near-interfacial (V_O + N) defect in the a-Al$_2$O$_3$/bixbyite In$_2$O$_3$(001) heterostructure, 1.2 Å deep in a-Al$_2$O$_3$, measured from interface 1 / TASK (remark: one site in one model; a metastable level in HSE06; includes a wider rearrangement of the stack; the same calculation in HSE06 missed its lab check) / E$_V$-referenced ε(+4/+3) of bixbyite In$_2$O$_3$: 1.12 eV / E$_V$-referenced ε(+3/+2) of bixbyite In$_2$O$_3$: 0.07 eV